Calculated properties

When CdO (Fm-3m) is measured, the Debye temperature is 255 K (NaCl structure, diffraction, neutral-atom scattering factors, X-ray Debye-Waller factors). With rSCAN, we obtain for rocksalt CdO a longitudinal wave speed cL in a polycrystal of 5.223 km s⁻¹, a shear sound speed (polycrystalline) of 2.573 km s⁻¹ and a ΘD (elastic) of 364.6 K.
With PET-OMat-S (machine-learned potential), we obtain for CoNiGe2Si2 (space group R3m) a Hill shear modulus of 36.23 GPa, a Hill-averaged Young's modulus of 99.89 GPa, a C11 of 184.7 GPa, a C12 of 111.8 GPa, a C13 of 114.2 GPa and a C33 of 186.0 GPa.
With r2SCAN+D3(BJ), we obtain for a two-dimensional crystal of Hf2SSe3 (space group Pm, #6) (1-layer slab) an ionization potential of 6.0 eV.
With LDA, we obtain for the (110) surface of CsCl-type AlRu (4.2-Å-thick slab) a WF of 5.0 eV.